At the r2SCAN on HSE06 geometries level, N_{i}–B_{Al} in w-AlN (charge +2, spin 1/2, about Cs symmetry, nucleus: Al with 4 N at 1.85 to 2.09 Å, 2.98 Å from the atom with the most spin, mean of 2 alike) shows a ²⁷Al CQ of 12.6 MHz and a N↑ − N↓ in the atom's Voronoi cell of 0.021 electrons.